Computed values

[PET-OMat-S (machine-learned potential)] Fe₄BiAs [Imma] (remark: without LO-TO splitting): highest zone-center phonon frequency = 258 cm-1
[HSE06] HfTaNbRu₃ [P4mm] (remark: doubtful: it includes the strain energy of another functional's geometry): formation energy = -0.6 eV/atom
[rVV10] galena (lead sulfide) [Fm-3m]: formation energy = -0.7 eV/atom; vs experimental value: formation enthalpy = -100.4 kJ/mol (298 K)
[HSE06] In3AlPAs3 [Pmm2], at 1 GPa: lowest optical phonon at the zone centre (negative if imaginary) = 50.07 cm⁻¹